Simulation summary

| Crystal | Symmetry | System | Theory | Remark | Result |
|---|---|---|---|---|---|
| InScN2 | P-4m2, tetragonal | - | SCAN | - | volume 15.0 Å³/atom |
| MoSeTe | P-6m2, hexagonal | - | rev-vdW-DF2 | - | volume 22.8 Å³/atom |
| GeSiO4 | P-3m1, trigonal | at 2 GPa | HSE06@PBE | - | theoretical lowest direct bandgap 5.789 eV |
| rock-salt ZrN | Fm-3m, cubic | - | vdW-DF-cx | without LO-TO splitting | top zone-centre optical mode 493 cm^-1 |
| Au3Br2I | I4/mmm | - | MACE-MPA-0 (machine-learned potential) | doubtful: it relaxed to a cell whose proportions differ from the given one's by over 8%; without LO-TO splitting | top zone-centre optical mode 133 cm^-1 |
| tetragonal Pt2Si | - | +1.2% biaxial strain in the (110) plane | vdW-DF | doubtful: the differences between the cells may be largely numerical noise or rounding; without LO-TO splitting | top zone-centre optical mode 281 cm^-1 |
| IrInBi | F-43m, cubic | - | DFT-PBE | - | enthalpy of formation -0.04 eV/atom |
| Mg2STe | P3m1, trigonal | +1% biaxial strain in the (11-20) plane | DFT-PBEsol | - | volume 27.7 Å³/atom |